formula & space group & functional & compression modulus [GPa] \\
\hline
Zn2SnGeAs4 & I-4 & SOGGA11 & 66 \\